First-principles data

| Formula | Case | Functional | Remark | Average bond length of OH bonded to 2 cations on the surface with the higher vacuum level [angstrom] | Mean net charge per OH from Bader analysis (bound to 2 cations, higher-vacuum-level face) [e] |
|---|---|---|---|---|---|
| isolated slab with 6 metal-atom layers built from bulk P42/nmc HfO<sub>2</sub> in the (101) orientation | indexing cell 3.6 Å × 3.6 Å × 5.2 Å, H<sub>2</sub>O uptake of 2 per 45 Å² per side | r2SCAN+rVV10 | not checked against measurements; sensitive to the arrangement of H | 2.12 | -0.68 |